First-principles data

| formula | symmetry | system | theory | remark | isotropic ¹³⁷Ba hyperfine coupling a [MHz] | anisotropic ¹³⁷Ba hyperfine parameter b (A∥ = a + 2b) [MHz] |
|---|---|---|---|---|---|---|
| monoclinic HfO2 | P21/c | Ba on Hf's site next to interstitial F, charge 0, spin 1/2, about C1 symmetry, nucleus: Ba with 1 F at 2.40 Å and 7 O at 2.41 to 2.70 Å, part of the defect, 2.43 Å from the atom with the most spin | DD-PBE0 on HSE06 geometries | a lower, rearranged state exists; the isotropic part lacks core polarization | 90.9 | 53.5 |